HSE06 on r²SCAN geometries gives a Ga atom (with a share of the trapped electrons; neighbours O at 1.84, 1.87 and 1.90 Å; nearest metal In at 2.65 Å; 1.56 Å from the defect) at an O vacancy with one H 2.6 Å away (charge -1; as H on metal; the missing O was bonded to 1 In, 1 Ga and 2 Zn; the metals nearest to the vacant site are Ga at 1.6 Å, In at 1.7 Å, Zn at 2.2 Å, Zn at 2.3 Å and Zn at 3.6 Å) in amorphous InGaZnO_x (In/Ga/Zn molar ratio 2/1/1) (remark: such values missed their lab check; a learned potential made the glass; metals trap two of the electrons, and in HSE06 such forms are almost never as stable as charge +1) a quadrupole coupling C_Q of ⁷¹Ga of 15.6 MHz and a field-gradient asymmetry η of 0.70. LAK on r²SCAN geometries gives a Zn atom (bonded to 4 O; 3.68 Å from the defect) at an O vacancy (charge 0; the missing O was bonded to 2 In, 1 Ga and 1 Zn; nearest metals In at 1.7 Å, Zn at 1.9 Å, Ga at 2.1 Å, In at 2.7 Å and Zn at 3.7 Å) in amorphous InGaZnO_x (In/Ga/Zn molar ratio 2/1/3) (remark: such values missed their lab check; a learned potential made the glass) a quadrupole coupling C_Q of ⁶⁷Zn of 24.6 MHz. rev-vdW-DF2 gives the band of the Si-H stretch of SiH bonded to three Si (one mode per cell) at the reacting site after the step N-H* + Hf(NEtMe)4 → N-Hf(NEtMe)3* + HNEtMe on dimerized Si(100)-(2×1) slab with one Si–NH2 and one Si–H bond per dimer (all Si–NH2 on the same side of the row) (1.2 nm² surface cell) (remark: not checked against measurements; the product may have lower forms) an infrared intensity (per cell, field normal to the surface) of 7.1 km/mol. binary-encounter-Bethe (BEB) theory on Hartree-Fock orbitals with an ωB97M-V threshold predicts that gaseous InBr3(C2H4) (name: tribromo(ethylene)indium) (remark: not checked against measurements) has a total electron-impact ionization cross section at 12 eV of 0.864 Å² and a total electron-impact ionization cross section at 15 eV of 3.96 Å². HSE06 at r²SCAN's lattice gives a defect pair of a fluorine substitutional on carbon and a scandium substitutional on silicon in 4H-SiC (4H polytype, charge state +1, point group Cs) a mean distance from F to 2 Si neighbours (for the defect's F) of 1.883 Å. HSE06-D3(BJ)//r²SCAN+rVV10 predicts that the etch step (*Ge)2(*GeH)Ge(OH) + H2O(g) → (*Ge)2Ge(OH)2 + *GeH2 (H2O breaking the Ge-Ge dimer bond) on dimerized Ge(100)-(2×1) with one OH at the same end of every dimer in the row and one H at the opposite end (reacting Ge with initial Ge–O 1.80 Å and Ge–Ge 2.44, 2.45, 2.51 Å, 2.51 Å bond cleaved, 1.28 nm² supercell) (remark: r2SCAN+rVV10 missed its lab check on barriers) has an activation barrier (from the adsorbed state) of 1.29 eV, a transition-state energy (relative to the separated reactants) of 0.67 eV and a reverse barrier of 0.75 eV. RPBE//rev-vdW-DF2 predicts that the reaction Al(CH3)3* → Al(CH3)2* + CH3* on Al/Sc-terminated Al3Sc(111) precovered with 5.2 I per nm² (1.16 nm² cell) (remark: this method puts whole depositions too far uphill; the layer rearranges into a higher form than its reference, and a lower one may exist) has a reaction energy (each species adsorbed separately) of 0.22 eV. r2SCAN predicts that a Ga atom (bonded to 4 O at 1.83 to 1.88 Å) (the lower in coupling of 2 such) in amorphous InGaZnO_x (In/Ga/Zn molar ratio 2/3/1) (quenched structure 8, no defects) (remark: such values missed their lab check; a learned potential made the glass) has a quadrupole coupling C_Q of ⁷¹Ga of -7.4 MHz and a field-gradient asymmetry η of 0.86. r2SCAN predicts that diffusion of interstitial tantalum in ZrSiO4 (I41/amd) (path: the lowest for long-range travel along one line, charge +2) (remark: the supercell may bias an open shell's anisotropy; not checked against measurements) has a slope of the migration barrier with tensile biaxial strain in the (001) plane of -111 meV/%, a slope of the migration barrier with tensile strain under uniaxial stress along [100] (minimum over orientations) of -58 meV/% and a slope of the migration barrier with tensile strain under uniaxial stress along [100] (maximum over orientations) of -49 meV/%. RPBE//rev-vdW-DF2 predicts that the AlH(CH3)/IrAl(110) adsorption system (Al/Ir-terminated, 7.8 CH3/nm² preadsorbed) (supercell area of 1.02 nm²) (remark: the same calculation in rev-vdW-DF2 missed its lab check on clean surfaces; the surface itself rearranges; the layer rearranges into a higher form than its reference, and a lower one may exist) has a formation energy (against Al(s) and CH4(g)) of 0.96 eV. r²SCAN on HSE06 geometries gives a defect pair of a lutetium substitutional on hafnium and a niobium substitutional on hafnium in monoclinic HfO2 (P21/c) (charge +1, spin 1/2, about C1 symmetry, nucleus: O with 1 Nb at 1.89 Å, 1 Hf at 2.21 Å and 1 Lu at 2.21 Å, 2.85 Å from the atom with the most spin) a quadrupole coupling eQVzz/h of ¹⁷O of -0.75 MHz and a net spin on the atom (in its Voronoi cell) of 0.032 electrons. PBEsol predicts that the band of the rock of CH3 bonded to C (mixed with the twist of CH2 bonded to C and Zn; the higher in wavenumber of 2 such; one mode per cell) at the reacting site after the step O-SiMe3* + ZnEt2 → O-ZnEt* + SiMe3Et (earlier: SiMe3(NMe2) binds at O-H and loses NMe2 as HNMe2) on SiO2(101) (α-cristobalite, 4.9 single silanols/nm²) (1.6 nm² surface cell) (remark: not checked against measurements; the product may have lower forms; rough, from few k-points) has an infrared intensity (per cell, summed over both in-plane directions) of 6.9 km/mol. r²SCAN on HSE06 geometries gives a defect pair of a zirconium substitutional on indium and the oxygen self-interstitial in cubic In2O3 (charge 0, spin 1/2, on the In site with 6 O at a mean 2.19 Å, about C1 symmetry, nucleus: O with 1 Zr at 2.01 Å, 1 O at 2.09 Å and 1 In at 2.10 Å, part of the defect and with the most spin) (remark: this charge is never the stable one) a quadrupole coupling eQVzz/h of ¹⁷O of -8.72 MHz and a net spin on the atom (in its Voronoi cell) of 0.545 electrons. r2SCAN gives an O atom (bonded to 1 In and 3 Zn; 3.68 Å from the defect) at interstitial H (charge +1; as a hydroxyl; nearest metals Zn at 2.2 Å, Zn at 2.3 Å, Zn at 2.5 Å, Zn at 2.7 Å and Zn at 2.7 Å) in amorphous ternary oxide containing indium and zinc in a mole ratio of 1 to 3 (remark: such values missed their lab check; a learned potential made the glass) a quadrupole coupling C_Q of ¹⁷O of 3.31 MHz and a field-gradient asymmetry η of 0.18. optB88-vdW//rev-vdW-DF2 gives CH3CHCHN(CH3)CH3 adsorbed on θ-CuAl2(101) (Al/Cu-terminated) (remark: the same calculation in rev-vdW-DF2 missed its lab check) an adsorption energy (negative if bound) of -1.03 eV and a formation energy (against CH4(g), NH3(g) and H2(g)) of 3.93 eV. r²SCAN+rVV10//rev-vdW-DF2 gives the reaction Ni(CH2CHCH2)2(g) + 4 SiH3N(CH3)2(g) → NiSi2(s) + 2 SiH3CH2CHCH2(g) + 4 HN(CH3)2(g) + H2(g) (remark: this method missed its lab check, putting depositions too far uphill) an electronic reaction energy of -1.66 eV, a reaction free energy with each gas at 1 bar (200 °C) of -2.66 eV, a reaction free energy with each gas at 1 bar (300 °C) of -2.92 eV and a reaction free energy with each gas at 1 bar (400 °C) of -3.18 eV. r²SCAN+rVV10 predicts that the band of the C-C stretch of CH3 bonded to C (2 modes per cell) at the reacting site after the step ZnEt2 → ZnEt* + Et* on Ru(0001), with a quarter layer of O in hcp hollows (2×2) (1.0 nm² cell) (remark: the product may have lower forms) has a mean length of the stretching bonds of 1.521 Å and a Cartesian force constant between the bond's two atoms (along the bond) of 18.4 eV/Å². HISS predicts that an antimony substitutional on nitrogen in AlN (net magnetization 0 μB (q = +4), 1 μB (q = +3), metastable geometry for q = +3) (remark: one charge is never the lowest (negative U); the spin is unsure; an unsure charge correction; this method missed its lab check) has a transition level above valence band (+4/+3) of 0.84 eV and a transition level below conduction band (+4/+3) of 5.78 eV. ωB97X-D3(BJ) predicts that the gas-phase abstraction Rh(MeCp)(chd) + Br → Rh(cyclo[C(CH2)CHCHCHCH])(chd) + HBr (chd: 1,3-cyclohexadiene) has a C-H distance (reacting bond in the first reactant) of 1.10 Å, a C-H Mayer bond order (reacting bond in the first reactant) of 0.96, a Hirshfeld charge on the Rh in the first reactant of 0.33 e and a Hirshfeld charge on the C at the reaction site in the first reactant of -0.11 e. LAK on r²SCAN geometries gives an O atom (bonded to 1 Ga and 3 Zn; 2.62 Å from the defect) at interstitial H (charge +1; as a hydroxyl; nearest metals Zn at 2.4 Å, Ga at 2.4 Å, In at 2.4 Å, In at 2.5 Å and Zn at 2.6 Å) in amorphous In-Ga-Zn oxide (In:Ga:Zn = 5:1:3) (remark: such values missed their lab check; a learned potential made the glass; the sign means little, as η is near 1) a quadrupole coupling C_Q of ¹⁷O of 2.69 MHz. LAK on r²SCAN geometries gives a Ga atom (bonded to 4 O; 3.86 Å from the defect) at an O vacancy (charge +2; the missing O was bonded to 1 In and 2 Zn; nearest metals Zn at 2.0 Å, In at 2.2 Å, Zn at 2.4 Å, Ga at 2.7 Å and Ga at 2.7 Å) in amorphous InGaZnO4 (remark: such values missed their lab check; a learned potential made the glass) a quadrupole coupling C_Q of ⁷¹Ga of 10.4 MHz. r2SCAN gives a Zn atom (bonded to 5 O; 3.64 Å from the defect) at interstitial H (charge -1; as H on metal; nearest metals In at 1.8 Å, In at 1.9 Å, In at 2.8 Å, Ga at 3.1 Å and In at 3.5 Å) in amorphous In-Ga-Zn oxide (In:Ga:Zn = 5:1:6) (remark: not checked against measurements; a learned potential made the glass; usually not the lowest form at this charge; includes a lasting rearrangement of the glass; without the cell's charged background, about 0.2 eV higher per unit of positive charge; with the core hole its sign may differ) an initial-state Zn 1s binding-energy shift (relative to its element's mean in the defect-free film) of -0.11 eV and an initial-state Zn 1s binding-energy shift (relative to the same atom without the defect) of -0.20 eV. PBEsol at r²SCAN's lattice predicts that interstitial Al in α-Al2O3 (R-3c) (charge +1, C3 symmetry) has a mean distance from Al to 3 O neighbours (for the defect's Al) of 1.951 Å. r²SCAN on HSE06 geometries predicts that a gallium substitutional on phosphorus in InP (charge 0, spin 1, about C3v symmetry, nucleus: In with 3 P at 2.54 to 2.57 Å and 1 Ga at 2.69 Å, 2.69 Å from the atom with the most spin, mean of 3 alike) (remark: the ground state is unsure; the isotropic part lacks core polarization; in a test radical the isotropic part was over 25% off the all-electron value) has an isotropic ¹¹⁵In hyperfine coupling a of 256 MHz and an axial ¹¹⁵In hyperfine coupling b (A∥ = a + 2b) of 44.5 MHz. harmonic transition-state theory on RPBE//rev-vdW-DF2 predicts that the reaction Al(C2H5)3* → Al(C2H5)2* + C2H5* on Al-terminated γ-TiAl(110) precovered with 17.5 Al per nm² (supercell area of 1.37 nm²) (remark: no saddle was found on the path; may be too fast, as any rise to the separated fragments isn't counted) has a log10 of the forward rate constant in s⁻¹ (200 °C) of 12.9, a log10 of the forward rate constant in s⁻¹ (300 °C) of 12.9, a log10 of the forward rate constant in s⁻¹ (400 °C) of 13.0 and a log10 of the reaction probability per collision from the gas (300 °C) of -6.4. HSE06 ΔSCF on r²SCAN geometries predicts that a vacancy of As next to interstitial H in zinc-blende AlAs (F-43m) (charge +2, atom: Al with 3 As at 2.39 to 2.40 Å, 2.9 Å from the defect) (remark: such values missed their lab check, which had only other elements; one k-point can split like atoms by about 0.3 eV) has a core-level Al 2p binding-energy shift (relative to the perfect crystal) of 1.29 eV. HISS predicts that Mg on Si's site next to Ti on Si's site in beta-Si3N4 (P63/m) (net spin 1 μB at charge -1 and 0 μB at charge -2) (remark: such barriers missed their lab check, and real ones can be far lower) has a Marcus capture barrier (hole capture at charge -2) of 0.16 eV. DD-PBE0 on r²SCAN geometries predicts that Al_i in amorphous GeSe2 (charge q = +1, EF − E_VBM = Eg/2, mean of the per-cell minimum-energy sites) (remark: not checked against measurements; a learned potential made the glass; the guest binds to a flaw of the glass in some cells) has a solution energy (against a free Al atom) of -5.07 eV. RPBE ΔSCF on r²SCAN+rVV10 geometries predicts that an O atom (bonded to C and Ti) of intact adsorbed Ti(OiPr)4 on Cu(111) (clean surface) (adsorbed at an areal density of 0.67/nm²) (remark: its lab check passed, but had no case like this; the hole is probably overscreened in this small cell; a charge-transfer final state, so the main line may lie higher) has a core-level O 1s binding energy (from the Fermi level, calibrated to one measured line) of 532.25 eV. HSE06 gives O on N's site with added H near the interface of Al2O3 on GaN(0001) (4.1 Å from the Al2O3/Ga-face GaN(0001) interface (interface 1), on the GaN side) (remark: one site in one model; the passivant doesn't stay bonded at the defect; not checked against measurements) a binding energy (positive if bound) relative to a free H atom (Fermi level at the CBM of GaN) of 1.63 eV. r²SCAN on HSE06 geometries gives a defect pair of a tantalum substitutional on hafnium and an yttrium substitutional on zirconium in ordered Hf0.5Zr0.5O2 (Pc) (polar orthorhombic phase, Hf and Zr in alternate (001) planes, charge -1, spin 1/2, about C1 symmetry, nucleus: Ta with 7 O at 1.95 to 2.29 Å, part of the defect and with the most spin) (remark: transition-metal guests' couplings missed their lab check; the orbital term is left out, and may be large; the isotropic part lacks core polarization; in a test radical the isotropic part was over 25% off the all-electron value) an axial ¹⁸¹Ta hyperfine coupling b (A∥ = a + 2b) of -58.5 MHz. LDA predicts that a bilayer of GaSe-type GaInSe2 (Se-Ga-In-Se from the bottom) in AbbA CaaC stacking (stacking notation starts at the bottom, capitals mark anions) (remark: not checked against measurements) has a valence band maximum relative to the vacuum above of -5.926 eV and a conduction band minimum relative to the vacuum above of -4.880 eV.